{"compound": "CoAl6Ge2", "space_group": "P-62m", "system": "(10-10) surface, 17.2 Å film", "method": "HISS", "work function [eV]": 3.95}
{"compound": "La2Y3", "space_group": "R-3m", "system": "(10-11) surface, 9.3 Å film", "method": "DFT-HSE06", "work function [eV]": 3.00}